DFT results

Ca4Ir (Pm-3m) / r2SCAN+rVV10 / density of states within about 0.4 eV of the Fermi level 0.606 states/eV per atom
intermetallic Mn2Fe3Pt2Ni3(110) surface (P4mm, No. 99), t_film = 7.3 Å / HSEsol (remark: not the ground state) / work function 4.5 eV
intermetallic Ag12InAu3 (Im-3m, No. 229) / PET-OMat-S (machine-learned potential) / shear modulus (Hill average) 21.76 GPa / Young's modulus (Hill average) 60.75 GPa / highest zone-centre vibration of the computed cell 152.4 cm⁻¹ / energy of mixing from Ag3In and Ag3Au in the Pm-3m structure -8.407 meV/atom / Poisson's ratio (Hill average) 0.396 / longitudinal speed of sound in a polycrystal 3.320 km/s
HfS2Br2 (C2/m, No. 12), sheet, 2 layers thick / r2SCAN+D3(BJ) / cleavage energy 0.2 J/m2
SrZnO2 (strontium zinc oxide) (P3_121, No. 152), (10-10) face, t_film = 11.4 Å / DFT-LDA / ionization energy 4.2 eV
intermetallic TaAg (Pm-3m, No. 221) / DFT-LDA / energy of mixing from Ta and Ag in the Im-3m structure 537.3 meV/atom
intermetallic Zr5AlSn3 (P6_3/mcm, No. 193), Sn_i[0] defect, 36 atoms per supercell / HISS / density of states within about 0.4 eV of the Fermi level 0.434 states/eV per atom
intermetallic Pd2Au2Ag3(110) surface (C2/m, No. 12), t_film = 3.7 Å / r2SCAN+SOC / theoretical band gap 0.0 eV
SrPtPd2As (strontium platinum palladium arsenide) (C2/m, No. 12) / HSE / density of states within about 0.4 eV of the Fermi level 0.366 states/eV per atom
ε-TaN (P-62m, No. 189), Lu_Ta defect (6-fold site), substitution level 1/18 / GGA-PBEsol / density of states within about 0.4 eV of the Fermi level 0.126 states/eV per atom
L12 NbRh3(311) surface, t_film = 4.6 Å / r²SCAN / work function 4.4 eV
GaS (gallium sulfide) (R-3m, No. 166), Ru_Ga defect, substitution level 1/14 / HSE06+D3(BJ) (remark: doubtful: it includes the strain energy of another functional's geometry) / substitution energy 2.6 eV
intermetallic Pd3Ag2Sn(001) surface (P2/m, No. 10), t_film = 6.9 Å / PBEsol+DMFT / theoretical band gap 0.0 eV
TaNb8 (I4/mmm), neutral Nb vacancy (next to 8 Nb), 27-atom cell / r²SCAN / mean outward shift of the defect site's first shell of neighbours -0.115 Å / largest shift of a host atom 0.133 Å
HfPdCuSi2 (hafnium palladium copper silicide) (I-4m2, No. 119), (100) face, t_film = 5.6 Å / r²SCAN / surface energy 2.0 J/m2
Ti2ZrMoSe8 (C2/m), sheet, 1 layer / r²SCAN / net moment 0.2 μB/atom
MnCoB2 (manganese cobalt boride) (Pmc2_1, No. 26), Cr_Mn defect, doped with 25% chromium / AM05 / density of states within about 0.4 eV of the Fermi level 0.909 states/eV per atom / spin polarisation near the Fermi level -3.92 % / net spin moment of the cell 3.66 μB / largest spin moment on one atom 1.103 μB
intermetallic NbV6Mo2(100) surface (C2/m, No. 12), t_film = 9.1 Å / DFT-LDA / work function 4.2 eV
intermetallic FeNi5 (P4/mmm, No. 123) / HSE / theoretical band gap 0.0 eV
Cd7HgS6Se2 (P3m1, No. 156) / RS-DDH / theoretical widest gap near the Fermi level 1.292 eV / theoretical gap between filled and empty levels 1.292 eV
Nb2RhS6 (niobium rhodium sulfide), V_S[0] defect (site 1 of 3) in a sheet, 45 atoms per supercell / mBEEF / work function 6.1 eV
K2CdGeSe4(100) surface (I-4, No. 82), t_film = 11.3 Å / HSE / mean distance to the nearest neighbour 2.622 Å / distance between the film's outermost nuclei 10.31 Å / shortest distance between two atoms 2.281 Å
NbW3Al2N6 (P1), neutral N vacancy (site 4 of 4), 36-atom cell, from the pure elements / HSE (remark: doubtful: it includes the strain energy of another functional's geometry) / defect formation energy 1.8 eV
Sc2AsO (R-3m, No. 166) / SevenNet-0 (machine-learned potential) (remark: doubtful: it relaxed to a cell whose proportions differ from the given one's by over 8%) / elastic constant C44 51.85 GPa / Poisson's ratio (Hill average) 0.362
InGa3Se4 (indium gallium selenide) (P6_3mc, No. 186), Si_Ga defect (site 3 of 3), substitution level 1/18 / HSE06+D3(BJ) / theoretical gap between filled and empty levels 0.000 eV
intermetallic SrPd4Bi2 (I4/mcm, No. 140), Bi_Pd[0] defect, 28 atoms per supercell / HSE / density of states within about 0.4 eV of the Fermi level 0.398 states/eV per atom
V8Al4CN3 (P-3m1, No. 164) / PBEsol+SOC / density of states within about 0.4 eV of the Fermi level 0.664 states/eV per atom
orthorhombic SiS2 (Ibam, No. 72), Rh_Si defect, doped with 25% rhodium / DD-PBE0 / theoretical gap between filled and empty levels 1.957 eV / net spin moment of the cell 1 μB / largest spin moment on one atom 0.519 μB
CsRbSr2Cl6 (cesium rubidium strontium chloride) (Cmmm, No. 65) / TPSS / mean electron mass 0.44 m_e
intermetallic TaRuCoZn(110) surface (F-43m, No. 216), t_film = 16.9 Å / r²SCAN / density of states within about 0.2 eV of the Fermi level 0.419 states/eV per atom
Ti3WAl2C2 (titanium tungsten aluminum carbide) (P3m1, No. 156) / MACE-MPA-0 (machine-learned potential) / elastic constant C44 114.0 GPa / Poisson's ratio (Hill average) 0.242 / longitudinal speed of sound in a polycrystal 7.143 km/s / transverse speed of sound in a polycrystal 4.166 km/s / elastic Debye temperature 576.3 K
intermetallic NiAu3 (P4/mmm, No. 123), V_Au[0] defect (12-fold site), 32 atoms per supercell / r²SCAN (remark: doubtful: the average over energy may be far from the value at the Fermi level itself, and can even change the other way) / density of states within about 0.4 eV of the Fermi level 0.978 states/eV per atom